First-principles data

Calculations on BaSrBi4O8 (Cm) with rev-vdW-DF2 yield a mixing energy relative to SrBi2O4 and BaBi2O4 in the C2/m structure of 3.118 meV atom⁻¹.